Al₂NP (P3m1), neutral P vacancy, periodic cell with 36 atoms / PBEsol / net spin magnetisation per cell: 0.925 μ_B / maximum site-projected spin moment: 0.094 μ_B
Br₆Mg₂V (P3̄1m), Zn incorporated on the Mg sublattice, substituted fraction x = 1/6 / r2SCAN / net spin magnetisation per cell: 9 μ_B / maximum site-projected spin moment: 2.642 μ_B